Formula, System, Theory, Remark, Result
CH3CHCH2 on Al/Co-terminated CoAl(110) with 6.6 preadsorbed AlCl per nm², 0.91 nm² cell, r²SCAN+rVV10//rev-vdW-DF2, the same calculation in rev-vdW-DF2 missed its lab check on clean surfaces; the slab's lower magnetic state isn't used, E_ads (negative if bound) -0.70 eV; coverage-induced change in adsorption energy from the clean surface (positive if weaker) 0.97 eV
CH3 adsorbed on Al-terminated θ-CuAl2(001) precovered with 1.1 iPr-amd per nm², "1.83 nm² cell, iPr-amd: N,N'-diisopropylacetamidinate", optB88-vdW//rev-vdW-DF2, the same calculation in rev-vdW-DF2 missed its lab check on clean surfaces, E_ads (negative if bound) -2.38 eV
TiI4 adsorbed on Al-terminated γ-TiAl(110) precovered with 17.5 Al per nm², 1.37 nm² cell, r²SCAN+rVV10//rev-vdW-DF2, the same calculation in rev-vdW-DF2 missed its lab check on clean surfaces; the energy of spin polarization is rev-vdW-DF2's; an adsorbed state may be short-lived; it may split as it lands; the slab's lower magnetic state isn't used, E_ads (negative if bound) -2.27 eV
IrH(CO)4 adsorbed on Ir(111) already carrying 7.4 O adatoms per square nanometre, 1.61 nm² cell, optB88-vdW//rev-vdW-DF2, the same calculation in rev-vdW-DF2 missed its lab check on clean surfaces; an adsorbed state may be short-lived, E_ads (negative if bound) -1.80 eV
hexafluoroacetylacetone (enol) adsorbed on amorphous Al2O3 with 7.2 F per nm², "coverage 0.90 per nm², intact", rev-vdW-DF2//r²SCAN+rVV10, "not checked against measurements; one small patch, and a learned potential made the glass; the surface is metastable, as it has a lower form", adsorption energy E_ads (negative = exothermic) -1.22 eV
CO on bare beta-Si3N4(10-10), "coverage 0.76 per nm², intact", rev-vdW-DF2//r²SCAN+rVV10, not checked against measurements; a bond of the surface opens, adsorption energy E_ads (negative = exothermic) -1.65 eV
RhCl3 adsorbed on Rh(111) already carrying 11.9 H adatoms per square nanometre, 1.01 nm² cell, r²SCAN+rVV10//rev-vdW-DF2, the same calculation in rev-vdW-DF2 missed its lab check on clean surfaces; the slab's lower magnetic state isn't used, E_ads (negative if bound) -4.06 eV
"Mo(PF3)6 adsorbed on the I-precovered (3.6 nm⁻²), Si-terminated (112) surface of tetragonal MoSi2", 1.65 nm² cell, rev-vdW-DF2, this method missed its lab check on clean surfaces, E_ads (negative if bound) -0.62 eV; coverage-induced change in adsorption energy from the clean surface (positive if weaker) -0.10 eV
SiH2(NEt2)2 adsorbed on bare GaN(10-10), "coverage 0.55 per nm², intact", r²SCAN+rVV10, "not checked against measurements; partly dissociated, with a bond stretched by over 18%", adsorption energy E_ads (negative = exothermic) -3.84 eV
RuO4 adsorbed on hydroxylated β-Ga2O3(010) with 5.8 terminal OH and 5.8 bridging OH per nm², "coverage 0.73 per nm², intact", rev-vdW-DF2//r²SCAN+rVV10, not checked against measurements, adsorption energy E_ads (negative = exothermic) -0.51 eV
"MeOH adsorbed on AlN(10-10), with one OH on each top Al and one H on each top N", "coverage 1.08 per nm², intact", HSE06-D3//r²SCAN+rVV10, "not checked against measurements; the surface is metastable, as it has a lower form", adsorption energy E_ads (negative = exothermic) -0.67 eV
"C2H6 adsorbed on Cl-terminated Si(111), with one Cl on each top Si atom", "coverage 0.87 per nm², intact", r²SCAN+rVV10, not checked against measurements, adsorption energy E_ads (negative = exothermic) -0.16 eV
CH3CHCH2 adsorbed on the (131) surface of C54-phase TiSi2 with mixed Si/Ti termination (lattice parameters a < b < c), -, r²SCAN+rVV10//rev-vdW-DF2, the same calculation in rev-vdW-DF2 missed its lab check, E_ads (negative if bound) -1.44 eV; formation energy relative to CH4(g) and H2(g) 1.73 eV
CF2 on the (001) face of fluorinated monoclinic ZrO2 with 7.5 bridging F/nm², "coverage 0.93 per nm², intact", HSE06-D3//r²SCAN+rVV10, not checked against measurements, adsorption energy E_ads (negative = exothermic) -1.28 eV
aniline adsorbed on graphite(0001), "coverage 0.77 per nm², intact", r²SCAN+rVV10, -, adsorption energy E_ads (negative = exothermic) -0.61 eV
adsorbed SiH2Cl2 on clean TaC(100), "coverage 0.78 per nm², intact", r²SCAN+rVV10, "this method missed its lab check; at best metastable, as a reacted form is lower in r2SCAN+rVV10", adsorption energy E_ads (negative = exothermic) -1.90 eV